DFT results

## tetragonal Tc<sub>2</sub>Si (technetium silicide) (I4/mmm)
r2SCAN meta-GGA results
total magnetic moment per atom: 0.00 μ_B/atom

## Mg7Hg8CdO16 (C2/m)
B3LYP results
bandgap calculated with spin–orbit coupling (SOC): 3.56 eV
mass density: 7.80 g/cm³
E<sub>hull</sub> (compound itself excluded from the hull): 17 meV per atom

## Sc3ZrO (P4/mmm)
r2SCAN+rVV10 results
largest atom-resolved magnetic moment: 1.00 μ_B
magnetization: 0.00 T
magnitude of the spin polarisation of the Fermi-level density of states: 0.00 %
lowest energy among non-FM spin configurations, referenced to FM: -34 meV per magnetic atom

## rhombohedral ZnAl intermetallic (R-3m)
r2SCAN+D4 results
average volume per atom: 15.0 A^3/atom

## monoclinic LaO<sub>4</sub>Ta (P2<sub>1</sub>/c), O vacancy defect
the study of a defect in DD-RSH-CAM (with r2SCAN's lattice and size correction) results
deepest defect level from the nearest band edge (DD-RSH-CAM): 1.55 eV
donor ionization energy of the anion vacancy relative to the conduction band edge from DD-RSH-CAM: 1.23 eV

## tetragonal CaLi<sub>2</sub>O<sub>4</sub>Si (I-42m)
r2SCAN meta-GGA results
ΔH<sub>f</sub>: -2.91 eV/atom

## orthorhombic VTe<sub>3</sub> (vanadium telluride) (Cmcm)
r2SCAN+rVV10 results
total magnetic moment per atom: 0.00 μ_B/atom

## orthorhombic MgZnS<sub>2</sub> (magnesium zinc sulfide) (Pna2<sub>1</sub>)
the study of doping limits (r2SCAN, against HSE06's band edges) results
p-type doping limit above the VBM: 0.12 eV
n-type Fermi-level limit below E<sub>C</sub>: 0.27 eV
min(n-type doping limit below CBM, p-type doping limit above VBM): 0.12 eV